Cu incorporated on the Al sublattice in ordered AlSb0.125As0.875 (F-43m) (ordered alloy, 16e site, first shell of 3 As and 1 Sb atoms, mean neighbour distance 2.49 Å) was studied in HSE06 hybrid DFT (remark: this charge state isn't settled), where its r_min(Cu–As), charge state q = +1 equals 2.36 Å, its displacement of Cu from the lattice site in charge state +1 equals 0.22 Å, its r_min(Cu–As), charge state q = 0 equals 2.38 Å, its displacement of Cu from the lattice site in charge state 0 equals 0.20 Å, its r_min(Cu–As), charge state q = -1 equals 2.39 Å and its displacement of Cu from the lattice site in charge state -1 equals 0.15 Å.